Simulation summary

Compound, Space group, System, Method, Remark, Result
BaTiO3, Amm2, "Ir substituting for Ti, 1 in 6", HSE06, -, ΔE_sub 7.96 eV
Ba3TaSn2O9, P4/mmm, "neutral Ta self-interstitial (Ta_i), 30-atom cell", PBEsol, -, mean density of states in a window of roughly ±0.4 eV centred on EF 0.087 states/eV per atom
Ca5AuZn4, P4/mmm, "neutral Zn vacancy (VZn) (site 1 of 2), 40-atom cell", LDA, -, mean density of states in a window of roughly ±0.4 eV centred on EF 0.692 states/eV per atom
Ta3W4Cr, P4/mmm, -, r²SCAN, -, heat of formation -0.01 eV atom⁻¹
TiFePt2, I4/mmm, -, EAM (force field), without LO-TO splitting, highest phonon wavenumber at q = 0 (without LO–TO splitting) 275 cm^-1
(100) Ca2AlF8 surface, C2/m, 4.4 Å film, WC, doubtful: it includes the strain energy of another functional's geometry, specific surface energy 0.59 J m⁻²
Ag5Al4, I4/mmm, "neutral C interstitial (C_i), 27-atom cell, Al-rich", HSE06, doubtful: it includes the strain energy of another functional's geometry, E_form 2.09 eV
A15 Nb3Ga, Pm-3n, -, WC, -, heat of formation -0.21 eV atom⁻¹